Simulation summary

- adsorbate-free Rh(111) surface, ordered monolayer of the carboxylic acid C12H24O3 (R-COOH → RCOO* + ½ H2, R = 11-hydroxyundecyl), 2-molecule cell, 4.6 molecules/nm²: optB88-vdW on rev-vdW-DF2 geometries (remark: not checked against measurements; noisy by about 0.05 eV) work function Φ of the uncoated substrate 5.47 eV
- clean Si₀.₂₅Ge₀.₇₅(001)-2×1 slab, band of the scissor of PH2 bonded to Si (one mode per cell) at the reacting site after the step PH3(g) → PH2* + H* (at the two atoms of one dimer (bare Si and bare Si)), lateral cell size 2.5 nm²: DFT (PBEsol) (remark: the product may have lower forms) wave number (harmonic) 1025 1/cm
- isolated Nb adatom on Re(0001): transition-state theory on r2SCAN+rVV10 (remark: this method missed its lab check on barriers) jump rate per path along the easiest diffusion direction at 25 °C 7.2e+08 s⁻¹, jump rate per path along the easiest diffusion direction at 100 °C 3.7e+09 s⁻¹, jump rate per path along the easiest diffusion direction at 250 °C 2.3e+10 s⁻¹, jump rate per path along the easiest diffusion direction at 400 °C 6.5e+10 s⁻¹
- amorphous SiOₓ with x = 1.5 (modelled as Si44O66), one Ar atom, at one cell's lowest site, centred 3.1 Å from the nearest atom of the undisturbed glass, closest contact Ar to O 3.13 Å: PBE0-D3(BJ) on r2SCAN+rVV10 geometries (remark: not checked against measurements; the glass is a bond-switching model) solution energy (relative to the free gas, negative if bound) -0.21 eV